DFT results

hydrogenated amorphous SiC with 42 atomic percent hydrogen (simulated as Si40C44H60), one NH3 molecule, lowest-energy solute site in one amorphous cell, centred 1.76 Å from the nearest atom of the solute-free host, minimum solute–host separation r(H–H) = 1.82 Å by PBE0-D3(BJ) on r²SCAN+rVV10 geometries (remark: not checked against measurements; the glass is a bond-switching model) => E(host + dissolved gas) − E(host) − E(free gas) -0.44 eV
compacted amorphous SiO2, one N2 molecule, most favorable site in one cell, center to nearest glass atom 2.56 Å before insertion, shortest contact after insertion 2.74 Å for N–O by rev-vdW-DF2 on r²SCAN+rVV10 geometries (remark: not checked against measurements; the glass is a bond-switching model) => E(host + dissolved gas) − E(host) − E(free gas) 0.06 eV
Ti in P6_3/mmc, no. 194, Cu interstitial defect (Cu_i) by r2SCAN (remark: not checked against measurements; it pushes an atom of Ti off its site) => solution energy of Cu relative to bulk Cu 1.95 eV
Ti atom inserted into amorphous Ru37Ta37N26, optimized from starting points in the largest free-volume pockets, avg. over sites by RPBE on r²SCAN geometries (remark: not checked against measurements; a learned potential made the glass) => solution energy referenced to bulk Ti -0.71 eV
amorphous carbon-doped silicon oxide (SiCOH) with a methyl/Si molar ratio of two thirds (represented by Si27C18O45H54), one NO molecule, most favorable site in one cell, center to nearest glass atom 2.71 Å before insertion, shortest contact after insertion 2.61 Å for O–H by rev-vdW-DF2 on r²SCAN+rVV10 geometries (remark: not checked against measurements; the glass is a bond-switching model; the search can miss sites where the gas takes an electron or reacts) => E(host + dissolved gas) − E(host) − E(free gas) -0.26 eV
Al2SiO5 with an amorphous structure, one H2O molecule, most favorable site in one cell, center to nearest glass atom 2.22 Å before insertion, shortest contact after insertion 1.71 Å for H–O by r²SCAN+rVV10 (remark: not checked against measurements; a learned potential made the glass; for the intact gas, which may also react with the glass) => E(host + dissolved gas) − E(host) − E(free gas) -1.26 eV, solution-energy zero-point correction ΔE_ZPE 0.14 eV
Be atom inserted into amorphous SiO2, +2 charge state, Fermi level at the middle of the gap, averaged over supercells using the most stable site in each by HSE06 on r²SCAN geometries (remark: not checked against measurements; a learned potential made the glass) => solution energy relative to a free Be atom -3.12 eV
MoN in Pnma, no. 62, Ti substitutional on Mo (Ti_Mo), Δμ_i ≤ 0 and vacancy E_f ≥ 0 as the only bounds on the rich limits, no limits from other compounds by PBEsol on r²SCAN geometries (remark: not checked against measurements; the perfect host can distort, which makes this less sure) => solution energy of Ti under Mo-rich conditions, relative to bulk Ti -2.41 eV, solution energy of Ti under N-rich conditions, relative to bulk Ti -3.48 eV
NiSi in Pnma, Sn on Si's site by RPBE on r²SCAN geometries (remark: not checked against measurements) => dissolution energy of Sn with elemental bulk Sn and Si as reference states 1.25 eV
WSi2 in I4/mmm, no. 139, In interstitial defect (In_i) by RPBE on r²SCAN geometries (remark: not checked against measurements; may not be converged with the cell's size; a lower, disordered structure isn't counted; it pushes an atom of Si off its site) => solution energy of In relative to bulk In 8.22 eV
amorphous Si4O5N2, one triplet O2 molecule, at one cell's lowest site, centred 2.97 Å from the nearest atom of the undisturbed glass, closest contact O to O 2.94 Å by r²SCAN+rVV10 (remark: not checked against measurements; a learned potential made the glass; the search can miss sites where the gas takes an electron or reacts) => E(host + dissolved gas) − E(host) − E(free gas) -0.33 eV, solution-energy zero-point correction ΔE_ZPE 0.02 eV
an extra Al atom in amorphous SiO2, charge +2, Fermi level at mid-gap, mean over cells' lowest sites by HSE06 on r²SCAN geometries (remark: not checked against measurements; a learned potential made the glass; charge or spin leaves the guest in some cells) => solution energy relative to a free Al atom -1.28 eV